Task: estimate the HSE06 on r²SCAN+rVV10 geometries result for a substrate-free HfO2 film with a thickness of 2 cation layers, cut parallel to the (001) plane of the polar Pca21 crystal ([001] polar axis, two-sided H2O adsorption, 2 per side per 26 Å² cell, sides defined by the as-cut polarization) (remark: not checked against measurements; the film left that phase as it relaxed, and what it became depends on the search).
Answer: slab energy in excess of the bulk crystal and free H2O at 0 K, divided by the total area of both surfaces -0.121 J/m² and energy above the monoclinic bulk (space group P21/c), with H2O referenced to the free molecule at 0 K -26.7 meV per cation

Q: What does one-shot HSE06 on r²SCAN+rVV10 orbitals and geometries give for a substrate-free Hf0.5Zr0.5O2 film with a thickness of 5 cation layers, cut parallel to the (111) plane of the polar Pca21 crystal (c as the polar axis, Hf and Zr alternating plane by plane, each face of the 45 Å² slab cell carrying 4 × (NH instead of O)) (remark: not checked against measurements; includes the effect of the field from its faces' net charge)?
A: The area-normalized excess energy ΔE/2A (average of both faces, relative to the crystal and free NH3 and H2O at 0 K) is 2.844 J/m², the ΔE vs. bulk m-phase (P21/c) and free NH3 and H2O at 0 K is 871.8 meV per cation and the reaction energy relative to the bare film per O replaced by NH, with NH3 consumed and H2O released (negative if favorable) is 1.097 eV.

Q: What does LDA on r²SCAN+rVV10 geometries give for a substrate-free ZrO2 film with a thickness of 5 cation layers, cut parallel to the (111) plane of the polar Pca21 crystal (P ∥ c, 3 H2O(ads) per face, 46 Å² cell) (remark: not checked against measurements; includes the effect of the field from its faces' net charge)?
A: The slab energy in excess of the bulk crystal and free H2O at 0 K, divided by the total area of both surfaces is -0.192 J/m² and the energy above the monoclinic bulk (space group P21/c), with H2O referenced to the free molecule at 0 K is -14.8 meV per cation.